First-principles data

WC run on Pd2NiIn (space group P4/mmm) finished: bulk modulus = 172 GPa